Computed values

Formula, Space group, Functional, Result
ZnAuTa, "F-43m, cubic", DFT-r2SCAN, calculated minimum direct band gap 0.38 eV
AlAuSiTe4, "C2, monoclinic", DFT-r2SCAN, calculated minimum direct band gap 0.93 eV
FeLiSi2O6, "P32, trigonal", r2SCAN+U, calculated minimum direct band gap 2.96 eV
Cs2Au3As2, P-3m1, DFT-HSE06, calculated minimum direct band gap 2.06 eV
TlSbTe2, "R-3m, rhombohedral", DFT-HSE06, calculated minimum direct band gap 0.32 eV
MnAgCsF6, "F-43m, cubic", r2SCAN+U, calculated minimum direct band gap 1.96 eV
NaInS2, R-3m, r2SCANh, calculated minimum direct band gap 3.13 eV; D_calc 4.02 g/cm^3; formation energy with respect to competing phases -71 meV per atom
ZnRb3P2H, "Cm, monoclinic", DFT-HSE06, calculated minimum direct band gap 2.10 eV